DFT results

| crystal | symmetry | method | result |
|---|---|---|---|
| TiTa3Nb2Hf2C8 | No. 1 | DFT-r2SCAN | mean bond length at the Ta site for 6-fold coordination 2.227 angstrom |
| WTa2HfC4 | No. 10 | DFT-r2SCAN | mean bond length at the Ta site for 6-fold coordination 2.239 angstrom; mean bond length at the Hf site for 6-fold coordination 2.266 angstrom |
| HfTaCrN3 | C2/m | DFT-PBEsol | mean bond length at the Ta site for 6-fold coordination 2.176 angstrom |